Task: estimate the r2SCAN meta-GGA result for Y2Mo2Si2C (C2/m, #12).
Answer: real part of the dielectric constant at a wavelength of 633 nm 6.3 and dielectric loss factor ε″ at 633 nm wavelength 21

Task: estimate the HSE06 hybrid DFT result for Sr2CrBr6 (P21/c, #14).
Answer: computed electronic band gap 2.94 eV